Computed values

Within r2SCAN+rVV10, the iridium iodide IrI4 (No. 12) is found to have an enthalpy of formation of -0.10 eV/atom.
Within r2SCAN, the Nb-Ir-Zn compound Nb4Ir5Zn (No. 123) is found to have an enthalpy of formation of -0.54 eV/atom.
Within r2SCAN, Sc3Ru3As2P (No. 189) is found to have an enthalpy of formation of -1.17 eV/atom.
Within r2SCAN, TiAlB4 (Immm) is found to have an enthalpy of formation of -0.53 eV/atom.
Within r2SCAN, Y8CTe4S3 (No. 166) is found to have an enthalpy of formation of -1.74 eV/atom.
Within r2SCAN+rVV10, Rb2KPaS4 (P2/m) is found to have an enthalpy of formation of -1.70 eV/atom.
Hf5In3B (P63/mcm) was studied in r2SCAN, where its enthalpy of formation equals -0.40 eV/atom.
Within r2SCAN, TlOs(PO4)2 (P-3) is found to have an enthalpy of formation of -1.81 eV/atom.
Within r2SCAN+rVV10, KAg3VSe4 (P-43m) is found to have an enthalpy of formation of -0.54 eV/atom.
Within r2SCAN, Ca3LaP2N (No. 71) is found to have an enthalpy of formation of -1.35 eV/atom.
Within r2SCAN, the Y-Zn-Al compound Y2Zn15Al2 (No. 166) is found to have an enthalpy of formation of -0.28 eV/atom.
Within r2SCAN, the Pt-Cu-Ag-In compound PtCuAgIn (No. 216) is found to have an enthalpy of formation of -0.20 eV/atom.